DFT results

With optB88-vdW, we obtain for Zn_In (next to 4 As) in orthorhombic In2PAs (Pmn21) (1 in 16) a calculated energy separation between the highest filled and lowest empty states of 0.000 eV.

Calculations on hexagonal Ti4In3 (P63/m) with HSE06 hybrid DFT (remark: doubtful: it includes the strain energy of another functional's geometry) yield an E_form of -0.1 eV atom⁻¹.

Calculations on Fe2Co2Al (R-3m) with EAM (force field) yield a bulk modulus B_0 of 152 GPa.

Calculations on MgIr8 (I4/mmm) with MVS yield a calculated band-gap energy of 0.0 eV.

With PBEsol+DMFT, we obtain for tetragonal ErMn2Si2 (I4/mmm) a largest screened d-shell local moment in the paramagnetic phase of 1.805 μ_B and a largest instantaneous d-electron local moment of 2.529 μ_B.

With HSE06 hybrid DFT, we obtain for cubic MgIrPtZn (F-43m) an average DOS within approximately ±0.4 eV of the Fermi level of 0.232 states/eV per atom.

With HSE06 hybrid DFT, we obtain for Al_Si (site 1 of 4) in monoclinic TiSi2C3 (Cm) (1 in 16) a calculated maximum bandgap in the neighbourhood of the Fermi energy of 1.334 eV, a calculated energy separation between the highest filled and lowest empty states of 0.784 eV, a total magnetization of the cell of 1 μ_B and a max. atomic spin moment m_s of 0.283 μ_B.

Calculations on Zn_Pd (site 2 of 2) in orthorhombic Ti3Pd4Ag (Pmma) (1 in 16) with PET-OMat-S (machine-learned potential) yield a ΔE_sub of 0.7 eV.